Computed values

## bare Cu(111), inhibitor layer of hexafluoroacetylacetone (enol) (bound by Hhfac → C5HO2F6* + ½ H2), 1.48 nm² cell
r²SCAN+rVV10 results
remark: this method missed its lab check on layers' densities and losses
reaction energy per newly adsorbed molecule as the surface density rises from 0 to 0.7 molecules/nm²: -0.80 eV
reaction energy per newly adsorbed molecule as the surface density rises from 0.7 to 1.3 molecules/nm²: -1.01 eV
reaction energy per newly adsorbed molecule as the surface density rises from 1.3 to 2 molecules/nm²: -1.14 eV
reaction energy per newly adsorbed molecule as the surface density rises from 2 to 2.7 molecules/nm²: -0.92 eV
reaction energy per newly adsorbed molecule as the surface density rises from 2.7 to 3.4 molecules/nm²: 0.56 eV